Computed values

- Mo(110) with 8.0 F per nm² on its terrace, etch step *MoF3 + *F → MoF4(g) (the Mo is an adatom, and takes F from the terrace), 1.12 nm² cell: RPBE//r2SCAN+rVV10 (remark: not checked against measurements) ΔE to the adsorbed final state, prior to desorption -0.32 eV
- cyclo[CH(O)CHCHCHCH]* + * → cyclo[CCHCH(O)CHCH]* + H* over Ru(10-11): RPBE//rev-vdW-DF2 (remark: not checked against measurements) reaction energy relative to isolated adsorbed species, without coadsorbate interactions -0.05 eV